Simulation summary

Calculations on a (110) film of La2AuCu (about 8 Å thick (on the ordered crystal's own axes), with Ag for the outermost Au) with HSE06 yield a workfunction of 2.98 eV.